Computed values

formula; symmetry; functional; remark; result; experiment
MgNiO2; R-3m; r2SCANh; -; "maximum atomic magnetic moment μ_max 1.69 μB; saturation magnetisation μ_0M_s 0.00 T; energy of the lowest non-ferromagnetic order relative to the ferromagnetic state -3 meV per magnetic atom"; -
F5MoZn; C2/c; r2SCAN+U; the magnetic order is undecided; "maximum atomic magnetic moment μ_max 1.73 μB; saturation magnetisation μ_0M_s 0.00 T; energy of the lowest non-ferromagnetic order relative to the ferromagnetic state 0.0 meV per magnetic atom"; -
Cr5O12; P213; r2SCAN+U; -; "maximum atomic magnetic moment μ_max 2.28 μB; saturation magnetisation μ_0M_s 0.00 T; energy of the lowest non-ferromagnetic order relative to the ferromagnetic state -12 meV per magnetic atom"; -
BaFeNbO6Pb; Pmn21; r2SCAN; -; "maximum atomic magnetic moment μ_max 3.85 μB; saturation magnetisation μ_0M_s 0.00 T; energy of the lowest non-ferromagnetic order relative to the ferromagnetic state -24 meV per magnetic atom"; -
MgNi2O8V2; Cmce; r2SCAN; -; "maximum atomic magnetic moment μ_max 1.61 μB; saturation magnetisation μ_0M_s 0.00 T; energy of the lowest non-ferromagnetic order relative to the ferromagnetic state -5 meV per magnetic atom"; -
GdB3O6; R-3c; r2SCAN; -; "maximum atomic magnetic moment μ_max 6.87 μB; saturation magnetisation μ_0M_s 0.00 T; energy of the lowest non-ferromagnetic order relative to the ferromagnetic state -1 meV per magnetic atom"; -
NiO6Pt3; Pbam; r2SCAN+U; -; "maximum atomic magnetic moment μ_max 1.73 μB; saturation magnetisation μ_0M_s 0.00 T; energy of the lowest non-ferromagnetic order relative to the ferromagnetic state -4 meV per magnetic atom"; -
MgCo6GaGe5; P-6m2; r2SCAN; -; "maximum atomic magnetic moment μ_max 1.06 μB; saturation magnetisation μ_0M_s 0.00 T; abs(P(E_F)) 0.00 %; energy of the lowest non-ferromagnetic order relative to the ferromagnetic state -46 meV per magnetic atom"; -
Cr5Ho13O42Sb6; P-1; r2SCAN+U; "4f moments left out; the magnetic order is undecided"; "maximum atomic magnetic moment μ_max 2.46 μB; saturation magnetisation μ_0M_s 0.22 T; energy of the lowest non-ferromagnetic order relative to the ferromagnetic state 0.0 meV per magnetic atom"; -
Si3TiZr4; I4/mcm; r2SCAN; the magnetic order is undecided; "maximum atomic magnetic moment μ_max 0.90 μB; saturation magnetisation μ_0M_s 0.20 T; abs(P(E_F)) 39 %; energy of the lowest non-ferromagnetic order relative to the ferromagnetic state 1.7 meV per magnetic atom"; -
hauerite (MnS2); -; r2SCAN; -; "maximum atomic magnetic moment μ_max 4.28 μB; saturation magnetisation μ_0M_s 0.00 T; energy of the lowest non-ferromagnetic order relative to the ferromagnetic state -115 meV per magnetic atom"; ordered moment = 5 μB (for Mn, 4.2 K)
Li3O5Ti2; C2/m; r2SCAN+U; -; "maximum atomic magnetic moment μ_max 0.57 μB; saturation magnetisation μ_0M_s 0.00 T; energy of the lowest non-ferromagnetic order relative to the ferromagnetic state -58 meV per magnetic atom"; -
Mn2FeN3; I4/mmm; r2SCAN; -; "maximum atomic magnetic moment μ_max 3.38 μB; saturation magnetisation μ_0M_s 0.00 T; abs(P(E_F)) 0.00 %; energy of the lowest non-ferromagnetic order relative to the ferromagnetic state -68 meV per magnetic atom"; -
Ag2As2FeMn3Ni3O24P4Pd; C2; r2SCAN+U; -; "maximum atomic magnetic moment μ_max 4.27 μB; saturation magnetisation μ_0M_s 0.00 T; energy of the lowest non-ferromagnetic order relative to the ferromagnetic state -8 meV per magnetic atom"; -
FeCo4Al3; P4/mmm; r2SCAN; the magnetic order is undecided; "maximum atomic magnetic moment μ_max 3.03 μB; saturation magnetisation μ_0M_s 0.70 T; abs(P(E_F)) 45 %; energy of the lowest non-ferromagnetic order relative to the ferromagnetic state 0.0 meV per magnetic atom"; -
Ir6La4O19; I23; r2SCAN; the magnetic order is undecided; "maximum atomic magnetic moment μ_max 0.62 μB; saturation magnetisation μ_0M_s 0.00 T; abs(P(E_F)) 0.00 %; energy of the lowest non-ferromagnetic order relative to the ferromagnetic state -5 meV per magnetic atom"; -
Ni2O8Pd3; R-3m; r2SCAN+U; -; "maximum atomic magnetic moment μ_max 1.70 μB; saturation magnetisation μ_0M_s 0.00 T; energy of the lowest non-ferromagnetic order relative to the ferromagnetic state -78 meV per magnetic atom"; -